Simulation summary

## one Ru atom on a free-standing pristine MoSe₂ monolayer with the trigonal prismatic 1H structure
rev-vdW-DF2 on r2SCAN+rVV10 geometries results
remark: the same calculation in r2SCAN+rVV10 missed its lab check; a lower state that displaces an atom of the sheet isn't counted
binding energy at the most stable site, relative to the free atom (positive = bound): 2.80 eV

## one Ni atom on free-standing monolayer 1H-MoS2 with one S vacancy in the upper face, at 2% biaxial tension
r2SCAN+rVV10 results
remark: this method missed its lab check
binding energy at the most stable site, relative to the free atom (positive = bound): 4.32 eV
ETS − E_free atom for penetration through the sheet: -1.22 eV
energy at the most stable site relative to bulk Ni: 0.53 eV
energy of the penetration transition state referenced to bulk Ni: 3.63 eV
energy of the lowest-energy site referenced to the adatom on the pristine sheet: -0.97 eV
ETS for penetration vs. adatom on the pristine sheet: 2.14 eV